Calculated properties

ScGe3 (Cmcm)
functional: r2SCAN+SOC
calculated VBM–CBM gap: 0.0 eV

Cd3MnS3Se (Amm2), +2% biaxial strain in the (001) plane
functional: TASK
calculated VBM–CBM gap: 2.0 eV

orthorhombic Sc2Se2Te (No. 71), biaxially strained by -0.5% in the (001) plane
functional: LDA
calculated VBM–CBM gap: 0.2 eV

Sc2In2AlN5 (R3m)
functional: GW (G0W0@r2SCAN)
calculated VBM–CBM gap: 2.0 eV

CoNi2Pd (P4/mmm), -1% biaxial strain in the (001) plane
functional: PBEsol+DMFT
calculated VBM–CBM gap: 0.0 eV

Au4Pb (I4/m)
functional: BEEF-vdW
calculated VBM–CBM gap: 0.0 eV

tetragonal MgBeSi2As4 (No. 82), biaxially strained by -2% in the (001) plane
functional: MN15
calculated VBM–CBM gap: 3.0 eV

rhombohedral ordered Zr0.25Ti0.75Se2 (No. 166)
functional: HSE06+D3(BJ)
calculated VBM–CBM gap: 0.0 eV